Calculated properties

* SrNpAs2 in R-3m: r2SCAN+rVV10 average Bader charge of Sr 1.42 e, average Bader charge of Np 1.66 e, average Bader charge of As -1.54 e
* AgAl₂Au₄Y in R3̄m: DFT (r2SCAN) average Bader charge of Y 1.87 e, average Bader charge of Ag 0.12 e, average Bader charge of Au -1.36 e, average Bader charge of Al 1.72 e
* ordered LiHf₀.₅Ti₀.₅PdIn in P4̄m2: DFT (r2SCAN) average Bader charge of Li 0.83 e, average Bader charge of Hf 1.43 e, average Bader charge of Ti 1.27 e, average Bader charge of Pd -1.78 e, average Bader charge of In -0.40 e
* IrLa₄Se₃ in Cmmm: r2SCAN+rVV10 average Bader charge of La 1.57 e, average Bader charge of Ir -2.06 e, average Bader charge of Se -1.41 e
* Ga₃Sc₃Zn₂ in Cmcm: DFT (r2SCAN) average Bader charge of Sc 1.49 e, average Bader charge of Zn -0.63 e, average Bader charge of Ga -1.07 e
* Ag7Ga5 in C2/m: DFT (r2SCAN) average Bader charge of Ag -0.13 e, average Bader charge of Ga 0.18 e
* ScMg2Ag in I4/mmm: DFT (r2SCAN) average Bader charge of Sc 1.25 e, average Bader charge of Mg 0.55 e, average Bader charge of Ag -2.34 e
* Al₂Cd₃O₁₂Si₃ in Ia3̄d: DFT (r2SCAN) average Bader charge of Cd 1.39 e, average Bader charge of Al 2.61 e, average Bader charge of Si 3.31 e, average Bader charge of O -1.61 e
* AsC₂SnTa₄ in P6̄m2: DFT (r2SCAN) average Bader charge of Ta 1.49 e, average Bader charge of Sn -0.70 e, average Bader charge of C -2.02 e, average Bader charge of As -1.22 e
* FePRu in P4/nmm: DFT (r2SCAN) average Bader charge of Fe 0.49 e, average Bader charge of Ru 0.10 e, average Bader charge of P -0.58 e
* Co₄LaNaP₄ in P4/mmm: DFT (r2SCAN) average Bader charge of Na 0.83 e, average Bader charge of La 1.53 e, average Bader charge of Co 0.11 e, average Bader charge of P -0.70 e
* Cr₂Te₄Zr in C2/m: r2SCAN+rVV10 average Bader charge of Cr 0.95 e, average Bader charge of Zr 1.60 e, average Bader charge of Te -0.87 e